| Crystal | Functional | Result |
|---|---|---|
| C_Se defect in freestanding single-layer 2H-WSe2 at +2% biaxial strain | dielectric-dependent range-separated hybrid r²SCAN | stable charge state at midgap Fermi level 0.00 e; upper end of the range of stable charges 0.00 e; most negative stable charge state -1 e |
| substitutional Te on the Se site in freestanding 1T-HfSe2 monolayer | dielectric-dependent range-separated hybrid r²SCAN | stable charge state at midgap Fermi level 0.00 e; sole stable charge state 0.00 e |